DFT results

formula	symmetry	system	theory	remark	result	experimental value
VTi$_{2}$Pt$_{2}$S$_{10}$	P$\bar{3}$m1	-	LDA	-	density of states within about 0.4 eV of the Fermi level 0.337 states/eV per atom; spin polarisation near the Fermi level 30.59 %; largest spin moment on one atom 1.115 μB	-
ZnSbAs	P2$_{1}$3	external pressure of 1 GPa	r2SCAN	-	density of states within about 0.4 eV of the Fermi level 0.504 states/eV per atom	-
Mn$_{3}$Pt$_{12}$Cu	P4/mmm	-	PBEsol	-	density of states within about 0.4 eV of the Fermi level 0.886 states/eV per atom; spin polarisation near the Fermi level 22.59 %; shear modulus (Hill average) 99.95 GPa; Young's modulus (Hill average) 264.9 GPa; elastic constant C11 345.6 GPa; elastic constant C12 207.9 GPa	-
Ti3NbC3	Cmcm	-	LDA	-	density of states within about 0.4 eV of the Fermi level 0.397 states/eV per atom	-
ordered Sn$_{4}$BiAs$_{0.5}$P$_{1.5}$	Pm	-	r2SCAN+rVV10	-	density of states within about 0.4 eV of the Fermi level 0.354 states/eV per atom	-
ordered SnSi$_{2.5}$Ge$_{1.5}$C$_{2}$	R3m	external pressure of 0.5 GPa	LDA	-	density of states within about 0.4 eV of the Fermi level 0.190 states/eV per atom	-
SrAuIn	Pnma	+2.25% biaxial strain in the (001) plane	r2SCAN+SOC	-	density of states within about 0.4 eV of the Fermi level 0.482 states/eV per atom	-
ordered Sr$_{1.5}$Ca$_{1.5}$Pb$_{5}$	C2	-	r2SCAN	-	density of states within about 0.4 eV of the Fermi level 0.439 states/eV per atom	-
TiWS$_{3}$Se	P3m1	constrained to the NbWS$_{3}$Se lattice	r2SCAN+D3(BJ)	-	density of states within about 0.4 eV of the Fermi level 0.262 states/eV per atom; shear modulus (Hill average) 30.29 GPa; Young's modulus (Hill average) 75.72 GPa; elastic constant C11 191.8 GPa; elastic constant C12 54.20 GPa; elastic constant C13 8.19 GPa	-
ScHf2Fe9	R-3m	-4.5% uniaxial strain along [0001], other dimensions held	r2SCAN	-	density of states within about 0.4 eV of the Fermi level 0.610 states/eV per atom; spin polarisation near the Fermi level 2.07 %; largest spin moment on one atom 2.376 μB	-
WPS5	C2/c	-	optPBE-vdW	-	density of states within about 0.4 eV of the Fermi level 0.358 states/eV per atom	-
HfPt6Ag	Amm2	-	PBEsol	-	density of states within about 0.4 eV of the Fermi level 0.776 states/eV per atom; energy relative to the P4/mmm order 9.971 meV/atom	-
Cr5B3	I4/mcm	at 12 GPa	WC	-	density of states within about 0.4 eV of the Fermi level 0.766 states/eV per atom	-
PtCo$_{2}$Ni$_{9}$	P4/mmm	external pressure of 4 GPa	MS-B86bl	-	density of states within about 0.4 eV of the Fermi level 1.050 states/eV per atom; spin polarisation near the Fermi level -66.42 %; largest spin moment on one atom 1.937 μB	-
Fe5Ge2	Ibam	-2% biaxial strain in the (001) plane	PBEsol	-	density of states within about 0.4 eV of the Fermi level 0.885 states/eV per atom; spin polarisation near the Fermi level -5.85 %; largest spin moment on one atom 2.331 μB; energy relative to the unstrained cell 7.380 meV/atom; mean in-plane stress, positive in tension -5.402 GPa	-
AuSn$_{2}$Sb$_{3}$	Cc	-	r2SCAN	-	density of states within about 0.4 eV of the Fermi level 0.161 states/eV per atom	-
Ag$_{2}$CuNTe$_{4}$	I$\bar{4}$	-	LDA	-	density of states within about 0.4 eV of the Fermi level 0.477 states/eV per atom	-
IrCo$_{5}$Ni	Cmmm	-	PBEsol	-	density of states within about 0.4 eV of the Fermi level 1.259 states/eV per atom; spin polarisation near the Fermi level -35.17 %; largest spin moment on one atom 1.687 μB	-
Lu$_{2}$Br$_{5}$	P2$_{1}$/m	-	rev-vdW-DF2	doubtful: the average over energy may be far from the value at the Fermi level itself, and can even change the other way	density of states within about 0.4 eV of the Fermi level 0.365 states/eV per atom	-
α-iron	-	all spins aligned parallel	AM05	-	density of states within about 0.4 eV of the Fermi level 0.937 states/eV per atom; spin polarisation near the Fermi level 38.04 %; largest spin moment on one atom 2.129 μB	Fe (bcc, Im-3m): ordered moment = 2.2 μB (for Fe, 0 K, neutron diffraction)
Ca$_{3}$SnGe$_{5}$P$_{6}$	Cm	-	PBEsol	-	density of states within about 0.4 eV of the Fermi level 0.123 states/eV per atom	-
SbSe$_{2}$	Pa$\bar{3}$	-	mBEEF	-	density of states within about 0.4 eV of the Fermi level 0.820 states/eV per atom	-
Zr$_{6}$P$_{3}$Se$_{4}$S$_{2}$	C2/m	-	BEEF-vdW	-	density of states within about 0.4 eV of the Fermi level 0.329 states/eV per atom	-
Sr8InN4	R-3m	-	SCAN	doubtful: the average over energy may be far from the value at the Fermi level itself, and can even change the other way	density of states within about 0.4 eV of the Fermi level 0.420 states/eV per atom	-